Simulation summary

Task: estimate the r²SCAN result for Heusler Co2MnSi(110) surface (Fm-3m) (t_film = 7.9 Å).
Answer: work function Φ 4.63 eV

Q: What does PBEsol give for the (11-20) surface of Ca2P (R-3m) (18.7 Å film)?
A: The work function Φ is 2.96 eV.

Q: What does MACE-MPA-0 (machine-learned potential) give for LuYNi2In (Amm2)?
A: The minimum optical phonon frequency ω_min at the Γ point (imaginary modes negative) is 78.42 cm-1.

Q: What does MACE-MPA-0 (machine-learned potential) give for a neutral Y-on-Zn antisite defect (YZn) in YZnAsO (P4/nmm) (32-atom host supercell, chemical potentials taken from the elemental phases)?
A: The defect formation enthalpy ΔHf is -0.56 eV.

Task: estimate the PBEsol result for CuAgI2 (P-4m2).
Answer: theoretical VBM–CBM gap 1.02 eV

Task: estimate the PBEsol result for ordered InGaMg0.5Cd0.5O4 (Cm).
Answer: ΔE_mix vs. R3m InGaCdO4 and R3m InGaMgO4 6.113 meV per atom

Q: What does PBEsol give for a freestanding sheet of SnGeNBr (remark: doubtful: it includes the strain energy of another functional's geometry)?
A: The ΔE_mix vs. isostructural 2D Sn2NBr and 2D Ge2NBr is 10.93 meV per atom.

Task: estimate the LDA result for the (11-20) surface of NaCrSSe (R3m) (7.4 Å film).
Answer: maximum spin magnetic moment on a single atom 3.004 μB

Q: What does PBE give for cubic SnO2(001) surface (Pa-3) (t_film = 5.2 Å)?
A: The specific surface energy is 1.25 J/m^2.

Q: What does PET-OMat-S+D3(BJ) (machine-learned potential) give for ordered In0.5Ga0.5Sb0.5As0.5(11-20) surface (R3m) (t_film = 6.5 Å)?
A: The specific surface energy is 0.67 J/m^2.

Task: estimate the r²SCAN result for FeNi2B3 (C2/m) (remark: doubtful: it includes the strain energy of another functional's geometry).
Answer: ΔEf -0.23 eV/atom

Task: estimate the r²SCAN result for a neutral C vacancy (VC) (next to 6 Mo) in NbW2Mo2C5 (P3m1) (40-site supercell).
Answer: mean radial shift ⟨Δr⟩ of the defect's first neighbours (negative if inward) 0.025 angstrom and maximum host-atom displacement Δr_max 0.043 angstrom